First-principles data

Crystal & Symmetry & Case & Method & Remark & Result \\
\hline
AlGaO$_{5}$Si & Cmc2$_{1}$ & - & GGA-PBEsol & - & bulk modulus B$_{0}$ 218 GPa \\
Br$_{4}$STl$_{6}$ & P4/mnc & - & HSE & - & computed largest eigenvalue gap in the neighborhood of the Fermi level 2.322 eV; computed HOMO-LUMO energy gap ΔE$_{HL}$ 2.322 eV \\
Hg$_{2}$MgSSe$_{2}$(010) surface & Cmc2$_{1}$ & 10.9 Å thick film & HSE & - & IP 6.2 eV \\
Ba$_{2}$Nb$_{4}$O$_{15}$Sr$_{3}$ & P3m1 & - & HSE & - & crystal density 5.815 g/cc; average distance from each atom to its closest neighbor 2.060 Å; lattice parameter a 5.709 Å; unit-cell parameter c 11.63 Å; average distance between Ba and its 12 nearest neighbours 2.872 Å; average distance between Sr and its 12 nearest neighbours 2.867 Å \\
GaInSTe & Pm & - & vdW-DF2 & - & E$_{f}$ -0.5 eV atom⁻¹ \\
AlCu$_{4}$Ti$_{2}$W(010) surface & P2$_{1}$/m & 5.0 Å thick film & r²SCAN & - & average distance from each atom to its closest neighbor 2.504 Å; height difference between the highest and lowest nuclei in the film 3.445 Å; shortest interatomic distance 2.406 Å \\
Al$_{3}$Ga$_{2}$N$_{8}$Sc$_{3}$ & P3m1 & iron substituting for gallium (site 2 of 2), 1-in-6 replacement & DD-r2SCANH & - & computed largest eigenvalue gap in the neighborhood of the Fermi level 3.742 eV; computed HOMO-LUMO energy gap ΔE$_{HL}$ 3.742 eV; net μ$_{spin}$ per cell 5 μ_B; maximum atom-resolved spin moment 3.967 μ_B \\
GaAlIn4P3Sb3 & Pmm2 & - & r²SCAN & - & average distance between In and its 4 nearest neighbours 2.692 Å \\
Au8Cu4Bi & C2/m & Ni substituting for Au (14-fold site), 1 in 16 & LDA & doubtful: it includes the strain energy of another functional's geometry & substitutional energy 0.8 eV \\
B$_{2}$FeMn$_{2}$ & P4/mbm & - & GGA-PBEsol & - & mean atomic volume 8 Å^3/atom \\
SSe$_{3}$W$_{2}$ & Imm2 & iodine substituting for selenium (site 2 of 3), 8.33% I doping & rVV10 & - & computed largest eigenvalue gap in the neighborhood of the Fermi level 0.596 eV; computed HOMO-LUMO energy gap ΔE$_{HL}$ 0.000 eV \\
AgIn$_{3}$La$_{3}$Rh$_{2}$(10-10) surface & P-62m & 6.5 Å thick film & HSE & - & work function Φ 2.7 eV \\
As$_{3}$GeIr$_{4}$La$_{2}$ & P-4m2 & gallium substituting for germanium, 1-in-4 replacement & r²SCAN & - & electronic density of states near the Fermi level (within about 0.4 eV) 0.510 states/eV per atom \\
cubic CaO$_{3}$Si perovskite & - & antimony substituting for calcium, 1-in-8 replacement & r2SCAN+D3(BJ) & - & net μ$_{spin}$ per cell 1 μ_B; maximum atom-resolved spin moment 0.459 μ_B \\
Pb$_{3}$S$_{4}$Sn & Pm & neutral vacant sulfur site (site 3 of 4), 32 atoms per supercell & r2SCAN+rVV10 & - & computed largest eigenvalue gap in the neighborhood of the Fermi level 0.381 eV; computed HOMO-LUMO energy gap ΔE$_{HL}$ 0.381 eV \\
Se$_{4}$SnZr & Cmc2$_{1}$ & 2D slab, thickness of 3 layers & HSE06+D3(BJ) & - & electron affinity (EA) 4.0 eV \\